Computed values

Compound	Symmetry	Case	Functional	Remark	Result	observed
Au5HBr4	I4/mmm	-	PBEsol	-	calculated band gap 0.00 eV	-
GeSi5C5Sn	P3	-	PET-OMat-S (machine-learned potential)	without LO-TO splitting	top zone-centre optical mode 756 cm⁻¹	-
Mo3Cr3Sn2	R32	-	LDA (VWN)	-	density of states within about 0.2 eV of the Fermi energy 0.817 states/eV per atom	-
Al2NP	P3m1	-	HSE06	-	calculated band gap 0.18 eV	-
YTaCu2Si4	P4mm	+2.4% biaxial strain in the (110) plane	PBEsol	-	average volume per atom 16.1 Å³/atom	-
YCoGa5	P4/mmm	-	PBEsol	-	density of states within about 0.2 eV of the Fermi energy 0.271 states/eV per atom	-
GaAlN2	C2/m	-	HSEsol	-	calculated E_g (direct) 3.559 eV	-
HfZr3Se8	P1	-	PBE0@PBE	-	calculated band gap 1.93 eV	-
AlB3N4	Pm	+1.8% shear strain between [100] and [010]	GFN1-xTB (tight binding)	doubtful	harmonic mean of the directional hole effective masses 1.308 m0	-
Ca2ZrSnO6	P4/mmm	-	GW (G₀W₀@PBE)	-	calculated band gap 4.16 eV	-
MgZn3O4	Pmm2	+0.75% biaxial strain in the (001) plane	PBE	doubtful	average ε_∞ 4.473; isotropically averaged refractive index n(λ → ∞) 2.115	-
NaLi2Bi3S6	C2/m	-	r2SCAN	-	average volume per atom 22.4 Å³/atom	-
TeMoN2Br2	P-6m2	-	LAK	doubtful: it includes the strain energy of another functional's geometry	E_f 0.26 eV atom⁻¹	-
α-PbO2-type SnO2	Pbcn	-1% biaxial strain in the (010) plane	PET-MAD-S 1.6 (machine-learned potential)	-	strain energy per atom 2.582 meV atom⁻¹; mean in-plane stress (negative in compression) -3.385 GPa	-
Na2Mn4Zn2O7	P4_2/mnm	-	PBE+U	-	average volume per atom 13.8 Å³/atom	-
ZrSe2	Pa-3	-	LDA	-	calculated band gap 0.00 eV	ZrSe2 (P-3m1): band gap 1.2 eV